Computed values

## α-cristobalite SiO₂(101) with 4.9 Q³ silanols/nm², surface Si atom (bonded to 4 O, and to N of the adsorbate; 1.2 Å below the adsorbate-free surface's top heavy atom) beside the adsorbed product of the step O-AlMe2* + N2H4 → O-AlMe(NHNH2)* + CH4 (earlier: AlMe3 monomer binds at O-H and loses Me as CH4), surface coverage 0.61 nm⁻²
r2SCAN ΔSCF on r2SCAN+rVV10 geometries results
remark: its lab check passed, but had no case like this; the product may have lower forms
core-level Si 2p3/2 binding energy (from the vacuum level of the adsorbate-free surface, calibrated to one measured line): 109.10 eV
core-level Si 2p3/2 binding-energy shift (relative to the substrate's own line): 0.45 eV
initial-state part of the Si 2p3/2 shift (relative to the substrate's own line): 0.66 eV
final-state (screening) part of the Si 2p3/2 shift (relative to the substrate's own line): -0.21 eV

## monoclinic HfO₂, nickel substituting for hafnium, charge state -2, 2 unpaired electrons, free-carrier scattering neglected, directionally averaged
HSE06 (partly with r2SCAN force constants) + T-matrix and Boltzmann transport results
remark: the same calculation in r2SCAN missed its lab check on dopants that give free carriers; the defect's scattering is probably a little low; leaves out scattering by the defect's spin or reorientation; the host's anharmonic force constants fit less well than usual
threshold defect concentration (lowering the lattice thermal conductivity at 300 K by 10%): 6.3e+19 cm⁻³
threshold defect concentration (lowering the lattice thermal conductivity at 300 K by 50%): 9.6e+20 cm⁻³